Crystal	Space group	Case	Theory	Remark	Result
Co-Pt-Ni compound CoPtNi	P3m1	(11-20)-oriented surface, 6.6 Å film	r2SCAN	-	average DOS within approximately ±0.2 eV of the Fermi level 0.788 states/eV per atom; spin polarisation near the Fermi level -53.62 %; largest local spin magnetic moment μ_spin 2.183 μ_B
ordered Hf0.2Zr0.8N(010)	Immm	9.1 Å film	PBEsol	doubtful	average DOS within approximately ±0.2 eV of the Fermi level 0.469 states/eV per atom
ordered Ga0.2Al0.8P	Cm	In_{Al} center (site 1 of 4), 1 in 12	PBEsol	doubtful: it includes the strain energy of another functional's geometry	substitutional energy 0.84 eV
Sc3InAlN5 (scandium indium aluminum nitride)	Cm	Hf_{Sc} center (site 1 of 3), 1 in 9	r2SCAN	-	a-axis lattice constant 9.951 Å; b-axis lattice constant 4.495 Å; lattice parameter c 7.012 Å; mean distance between the dopant and its 6 nearest neighbours 2.211 Å; relative change in mean atomic volume 0.147 %
SnO2 (tin oxide)	P3_221	(0001)-oriented surface, 10.4 Å film	SevenNet-0 (machine-learned potential)	-	surface energy γ 0.50 J m⁻²
Ga2Al2AsP3	Pm	-	MACE-MPA-0 (machine-learned potential)	-	mean atomic volume 21.5 Å^3/atom
TaNbBi2	Pc	-	r2SCAN	doubtful: it includes the strain energy of another functional's geometry	heat of formation 0.41 eV per atom
FeB-type TiSi(100)	Pnma	12.9 Å film	PBE	-	average DOS within approximately ±0.2 eV of the Fermi level 0.533 states/eV per atom
fluorite-type Al2Cu(111)	Fm-3m	6.6 Å film	EAM (force field)	-	surface energy γ 1.05 J m⁻²
ordered Zr0.5Hf0.5N(110)	P4/mmm	9.1 Å film	LDA	-	average DOS within approximately ±0.2 eV of the Fermi level 0.364 states/eV per atom
CrB-type SrSi(001)	Cmcm	8.1 Å film	PBE	-	average DOS within approximately ±0.2 eV of the Fermi level 0.645 states/eV per atom
c-Si	-	Sb_{Si} center, 1 in 54	r2SCAN	-	substitutional energy 1.10 eV